Experiment gives GeO2 (rutile, P42/mnm) a band gap of 4.6 eV. Within r2SCAN+rVV10, GeO2 [C2/c] is found to have a calculated band gap of 3.94 eV.

Within mBEEF, the gallium aluminum nitride Ga2AlN3 [I-4m2] (biaxial ε∥ = -1.5%, (110) plane) is found to have a total energy per atom referenced to zero strain of 5.153 meV per atom and an average in-plane stress (tensile positive) of -5.148 GPa.